DFT results

compound  system  method  total spin population on the Hf atoms [electrons]  total spin population on the Lu atoms [electrons]  total spin population on the Nb atoms [electrons]  total spin population on the O atoms [electrons]
baddeleyite-type hafnium oxide  Nb-Lu pair (Nb_Hf–Lu_Hf), +1 charge state, S = 1/2, symmetry close to C1  DD-PBE0 on HSE06 geometries  -0.03  0.00  0.00  1.04